Simulation summary

1. amorphous InGaZnO4 of low density (5.53 g/cm³), O atom (bonded to 1 In, 1 Ga and 1 Zn; 2.93 Å from the defect) at an O vacancy holding one H (charge -1; as H on metal; the missing O was bonded to 3 In and 1 Ga; nearest metals Zn at 1.4 Å, In at 1.8 Å, In at 2.3 Å, Ga at 3.0 Å and Ga at 3.5 Å): DFT-r2SCAN (remark: not checked against measurements; a learned potential made the glass; metals trap two of the electrons, and in HSE06 such forms are almost never as stable as charge +1; includes a lasting rearrangement of the glass; without the cell's charged background, about 0.2 eV higher per unit of positive charge; with the core hole its sign may differ) O 1s binding energy shift in the initial-state approximation, relative to the O mean in the pristine film -0.68 eV, initial-state oxygen 1s core-electron binding energy minus that of the same atom without the defect -0.25 eV
2. amorphous indium gallium zinc oxide with an atomic ratio of In:Ga:Zn = 4:1:1, O atom (bonded to 3 In; to 4 In without the defect; 3.25 Å from the defect) at an O vacancy holding two H (charge +2; as one H on metal and a hydroxyl; the missing O was bonded to 4 In; nearest metals In at 2.1 Å, In at 2.2 Å, In at 2.3 Å, In at 2.7 Å and In at 3.6 Å): DFT-r2SCAN (remark: not checked against measurements; a learned potential made the glass; includes a lasting rearrangement of the glass; without the cell's charged background, about 0.2 eV higher per unit of positive charge; with the core hole its sign may differ) O 1s binding energy shift in the initial-state approximation, relative to the O mean in the pristine film -0.38 eV, initial-state oxygen 1s core-electron binding energy minus that of the same atom without the defect 0.15 eV
3. a-GaZnO (Ga:Zn = 1:1), O atom (bonded to 2 Ga and 1 Zn; 2.89 Å from the defect) at an O vacancy holding two H (charge 0; as two H on metals; the missing O was bonded to 2 Ga and 2 Zn; nearest metals Ga at 1.9 Å, Zn at 2.3 Å, Zn at 2.7 Å, Zn at 3.0 Å and Ga at 3.0 Å): DFT-r2SCAN (remark: not checked against measurements; a learned potential made the glass; with the core hole its sign may differ) O 1s binding energy shift in the initial-state approximation, relative to the O mean in the pristine film -0.26 eV, initial-state oxygen 1s core-electron binding energy minus that of the same atom without the defect -0.31 eV
4. amorphous Ga-Zn oxide (Ga:Zn = 2:1), O atom (bonded to 3 Ga; 3.91 Å from the defect) at an O vacancy holding two H (charge 0; as two H on metals; the missing O was bonded to 3 Ga; nearest metals Ga at 1.6 Å, Ga at 2.2 Å, Ga at 3.1 Å, Zn at 3.2 Å and Ga at 3.3 Å): DFT-r2SCAN (remark: not checked against measurements; a learned potential made the glass; with the core hole its sign may differ) O 1s binding energy shift in the initial-state approximation, relative to the O mean in the pristine film 0.87 eV, initial-state oxygen 1s core-electron binding energy minus that of the same atom without the defect 0.45 eV
5. amorphous In-Ga oxide (In:Ga = 1:2), O atom (bonded to 1 In and 2 Ga; 3.87 Å from the defect) at an O vacancy (charge +2; the missing O was bonded to 1 In and 2 Ga; nearest metals In at 1.9 Å, Ga at 2.0 Å, Ga at 2.1 Å, In at 3.3 Å and In at 3.4 Å): DFT-r2SCAN (remark: not checked against measurements; a learned potential made the glass; includes a lasting rearrangement of the glass; without the cell's charged background, about 0.2 eV higher per unit of positive charge; with the core hole its sign may differ) O 1s binding energy shift in the initial-state approximation, relative to the O mean in the pristine film 0.47 eV, initial-state oxygen 1s core-electron binding energy minus that of the same atom without the defect 0.05 eV
6. amorphous indium gallium zinc oxide with an atomic ratio of In:Ga:Zn = 4:2:3, O atom (bonded to 3 In and 1 Zn; 3.28 Å from the defect) at an O vacancy holding two H (charge +2; as one H on metal and a hydroxyl; the missing O was bonded to 4 In; nearest metals In at 2.1 Å, In at 2.3 Å, In at 2.6 Å, In at 2.6 Å and In at 3.3 Å): DFT-r2SCAN (remark: not checked against measurements; a learned potential made the glass; without the cell's charged background, about 0.2 eV higher per unit of positive charge; with the core hole its sign may differ) O 1s binding energy shift in the initial-state approximation, relative to the O mean in the pristine film -0.17 eV, initial-state oxygen 1s core-electron binding energy minus that of the same atom without the defect 0.10 eV
7. amorphous In-Zn oxide (In:Zn = 1:3), O atom (bonded to 4 Zn; 2.76 Å from the defect) at an O vacancy holding two H (charge 0; as two H on metals; the missing O was bonded to 1 In and 3 Zn; nearest metals Zn at 1.9 Å, Zn at 2.1 Å, Zn at 2.2 Å, In at 2.3 Å and Zn at 3.0 Å): DFT-r2SCAN (remark: not checked against measurements; a learned potential made the glass; with the core hole its sign may differ) O 1s binding energy shift in the initial-state approximation, relative to the O mean in the pristine film -0.45 eV, initial-state oxygen 1s core-electron binding energy minus that of the same atom without the defect -0.09 eV
8. amorphous indium gallium zinc oxide with an atomic ratio of In:Ga:Zn = 1:2:1, O atom (bonded to 1 In and 2 Ga; 3.41 Å from the defect) at interstitial H (charge +1; as a hydroxyl; nearest metals Ga at 2.4 Å, In at 2.6 Å, In at 2.7 Å, In at 2.9 Å and In at 3.0 Å): DFT-r2SCAN (remark: not checked against measurements; a learned potential made the glass; without the cell's charged background, about 0.2 eV higher per unit of positive charge; with the core hole its sign may differ) O 1s binding energy shift in the initial-state approximation, relative to the O mean in the pristine film -0.31 eV, initial-state oxygen 1s core-electron binding energy minus that of the same atom without the defect 0.08 eV
9. a-HfO2/a-InGaZnO4 stack, model's only O atom bonded to two In, one Ga and one Hf in the amorphous InGaZnO4 in a stack: PBEsol on HSE06 geometries (remark: atoms' shifts narrowly missed their lab check; one small model of the interface) initial-state O 1s chemical shift referenced to the mean peak position inside the amorphous InGaZnO4 layer -0.27 eV
10. amorphous indium gallium zinc oxide with an atomic ratio of In:Ga:Zn = 3:1:2, O atom (bonded to 2 In and 2 Zn; 3.28 Å from the defect) at interstitial H (charge +1; as a hydroxyl; nearest metals In at 2.6 Å, In at 2.7 Å, In at 2.7 Å, Zn at 2.9 Å and Ga at 3.0 Å): DFT-r2SCAN (remark: not checked against measurements; a learned potential made the glass; the structure isn't a minimum in HSE06; without the cell's charged background, about 0.2 eV higher per unit of positive charge; with the core hole its sign may differ) O 1s binding energy shift in the initial-state approximation, relative to the O mean in the pristine film 0.31 eV, initial-state oxygen 1s core-electron binding energy minus that of the same atom without the defect -0.05 eV
11. a-InZnO (In:Zn = 2:1), O atom (bonded to 2 In and 1 Zn; 3.34 Å from the defect) at an O vacancy holding two H (charge +2; as one H on metal and a hydroxyl; the missing O was bonded to 4 In; nearest metals In at 2.1 Å, In at 2.2 Å, In at 2.7 Å, In at 3.1 Å and In at 3.5 Å): DFT-r2SCAN (remark: not checked against measurements; a learned potential made the glass; without the cell's charged background, about 0.2 eV higher per unit of positive charge; with the core hole its sign may differ) O 1s binding energy shift in the initial-state approximation, relative to the O mean in the pristine film -0.44 eV, initial-state oxygen 1s core-electron binding energy minus that of the same atom without the defect 0.27 eV
12. amorphous indium gallium zinc oxide with an atomic ratio of In:Ga:Zn = 1:3:6, O atom (neighbours Zn at 1.96 Å (which has 4 O), In at 2.05 Å (5 O), Zn at 2.09 Å (5 O), Zn at 2.27 Å (4 O); 2.55 Å from the defect) at interstitial H (charge -1; as H on metal; nearest metals Zn at 1.6 Å, Zn at 1.7 Å, Ga at 2.3 Å, Zn at 2.8 Å and In at 3.1 Å): DFT-r2SCAN (remark: not checked against measurements; a learned potential made the glass; usually not the lowest form at this charge; without the cell's charged background, about 0.2 eV higher per unit of positive charge; with the core hole its sign may differ) O 1s binding energy shift in the initial-state approximation, relative to the O mean in the pristine film 0.02 eV, initial-state oxygen 1s core-electron binding energy minus that of the same atom without the defect -0.45 eV
13. amorphous In-Ga oxide (In:Ga = 3:1), O atom (bonded to 3 In; 3.63 Å from the defect) at an O vacancy holding one H (charge -1; as H on metal; the missing O was bonded to 3 In and 1 Ga; nearest metals In at 2.0 Å, Ga at 2.1 Å, In at 2.5 Å, In at 3.3 Å and In at 3.6 Å): DFT-r2SCAN (remark: not checked against measurements; a learned potential made the glass; it may ionize in a larger cell; metals trap two of the electrons, and in HSE06 such forms are almost never as stable as charge +1; includes a lasting rearrangement of the glass; without the cell's charged background, about 0.2 eV higher per unit of positive charge; with the core hole its sign may differ) O 1s binding energy shift in the initial-state approximation, relative to the O mean in the pristine film -0.30 eV, initial-state oxygen 1s core-electron binding energy minus that of the same atom without the defect 0.05 eV
14. amorphous indium gallium zinc oxide with an atomic ratio of In:Ga:Zn = 1:1:4, O atom (bonded to 1 Ga and 3 Zn; 3.96 Å from the defect) at interstitial H (charge -1; as a hydroxyl; nearest metals Zn at 2.4 Å, Zn at 2.5 Å, Ga at 2.5 Å, Ga at 2.8 Å and In at 3.2 Å): DFT-r2SCAN (remark: not checked against measurements; a learned potential made the glass; it may ionize in a larger cell; metals trap two of the electrons, and in HSE06 such forms are almost never as stable as charge +1; includes a lasting rearrangement of the glass; without the cell's charged background, about 0.2 eV higher per unit of positive charge; with the core hole its sign may differ) O 1s binding energy shift in the initial-state approximation, relative to the O mean in the pristine film 0.29 eV, initial-state oxygen 1s core-electron binding energy minus that of the same atom without the defect 0.00 eV
15. am-Ga2O3, O atom (bonded to 4 Ga; 2.96 Å from the defect) at an O vacancy holding one H (charge +1; as H on metal; the missing O was bonded to 3 Ga; nearest metals Ga at 1.9 Å, Ga at 2.2 Å, Ga at 2.3 Å, Ga at 3.3 Å and Ga at 3.7 Å): DFT-r2SCAN (remark: not checked against measurements; a learned potential made the glass; without the cell's charged background, about 0.2 eV higher per unit of positive charge; with the core hole its sign may differ) O 1s binding energy shift in the initial-state approximation, relative to the O mean in the pristine film 0.36 eV, initial-state oxygen 1s core-electron binding energy minus that of the same atom without the defect 0.06 eV
16. a-GaZnO (Ga:Zn = 1:5), O atom (bonded to 4 Zn; 3.48 Å from the defect) at an O vacancy (charge +2; the missing O was bonded to 4 Zn; nearest metals Zn at 2.3 Å, Zn at 2.7 Å, Zn at 2.8 Å, Zn at 3.4 Å and Zn at 3.7 Å): DFT-r2SCAN (remark: not checked against measurements; a learned potential made the glass; without the cell's charged background, about 0.2 eV higher per unit of positive charge; with the core hole its sign may differ) O 1s binding energy shift in the initial-state approximation, relative to the O mean in the pristine film 0.03 eV, initial-state oxygen 1s core-electron binding energy minus that of the same atom without the defect 0.03 eV
17. amorphous In-Ga-Zn oxide (In:Ga:Zn = 1:1:2), O atom (bonded to 1 In and 3 Zn; 3.50 Å from the defect) at an O vacancy holding one H (charge -1; as H on metal; the missing O was bonded to 1 In, 1 Ga and 2 Zn; nearest metals Zn at 2.0 Å, Ga at 2.0 Å, In at 2.1 Å, Zn at 2.3 Å and Zn at 3.4 Å): DFT-r2SCAN (remark: not checked against measurements; a learned potential made the glass; it may ionize in a larger cell; metals trap two of the electrons, and in HSE06 such forms are almost never as stable as charge +1; without the cell's charged background, about 0.2 eV higher per unit of positive charge; with the core hole its sign may differ) O 1s binding energy shift in the initial-state approximation, relative to the O mean in the pristine film 0.03 eV, initial-state oxygen 1s core-electron binding energy minus that of the same atom without the defect 0.22 eV
18. amorphous indium gallium zinc oxide with an atomic ratio of In:Ga:Zn = 2:1:2, O atom (bonded to 2 Ga and 1 Zn; 2.61 Å from the defect) at an O vacancy holding one H (charge +1; as H on metal; the missing O was bonded to 3 In and 1 Ga; nearest metals Ga at 1.9 Å, In at 2.2 Å, In at 2.4 Å, In at 2.5 Å and Ga at 3.4 Å): DFT-r2SCAN (remark: not checked against measurements; a learned potential made the glass; without the cell's charged background, about 0.2 eV higher per unit of positive charge; with the core hole its sign may differ) O 1s binding energy shift in the initial-state approximation, relative to the O mean in the pristine film 0.24 eV, initial-state oxygen 1s core-electron binding energy minus that of the same atom without the defect 0.35 eV